Simulation summary

sphalerite (zinc(II) sulfide), $\mathrm{Ag_{Zn}}$, 12.5% Ag-doped; DFT (LDA); unit cell dimension a: 5.315 Å; average bond length at the dopant site (4 nearest neighbors): 2.388 Å; change in average atomic volume: 1.748 %
ScGaAlN3 in P3m1; DFT-PBE; unit cell dimension a: 3.050 Å; lattice parameter c: 7.387 Å; D$_{calc}$: 5.127 g/cc; average nearest-neighbour interatomic distance: 2.125 Å; smallest interatomic separation: 2.096 Å
HfZrCN in P4/mmm, No. 123, $\mathrm{Pb_{Hf}}$, on 1 of 8 sublattice sites; DFT-PBE; unit cell dimension a: 3.301 Å; lattice parameter c: 4.657 Å; average bond length at the dopant site (6 nearest neighbors): 2.486 Å; change in average atomic volume: 2.815 %
Si4Ge3Sn in R3m, Mg substituting for Sn, 1 in 4; DFT-PBE; unit cell dimension a: 4.012 Å; lattice parameter c: 40.19 Å; average bond length at the dopant site (4 nearest neighbors): 2.578 Å; change in average atomic volume: -0.572 %